Computed values

| Crystal | Space group | Case | Theory | Remark | Workfunction [eV] |
|---|---|---|---|---|---|
| In2Mg | #8 | (010) slab, slab thickness = 5.0 Å | DFT-r2SCAN | - | 3.93 |
| CrNb2Ta2N5 | #107 | (110) slab, slab thickness = 4.3 Å | r2SCAN+rVV10 | not the ground state | 3.12 |
| Pd7ScAs2 | #139 | (100) slab, slab thickness = 6.0 Å | DFT-PBEsol | - | 4.46 |
| Ti5NbC6 | #12 | (010) slab, slab thickness = 9.2 Å | DFT-PBEsol | - | 3.86 |
| EuPd3 | Pm-3m | (111) surface, 7.1 Å film | DFT-HSE06 | - | 3.56 |
| SnTe5 | #10 | (100) slab, slab thickness = 16.4 Å | DFT-HSE06 | - | 5.35 |
| Ni4Pd4Rh | #139 | (110) slab, slab thickness = 22.4 Å | optPBE-vdW | - | 5.16 |
| Ni2IrSb6 | #162 | (10-11) slab, slab thickness = 11.3 Å | DFT-PBEsol | - | 4.62 |
| MoSc6As2 | #189 | (10-10) slab, slab thickness = 18.8 Å | r2SCAN+SOC | - | 2.80 |
| Sc2CuGa2 | P4/mbm | (100) surface, 6.4 Å film | DFT (LDA) | - | 3.25 |
| Pd6LaTe2 | #107 | (100) slab, slab thickness = 6.2 Å | DFT-HSE06 | - | 4.23 |
| uranium sesquinitride | #164 | (0001) slab, slab thickness = 11.3 Å | PBEsol+SOC | - | 4.03 |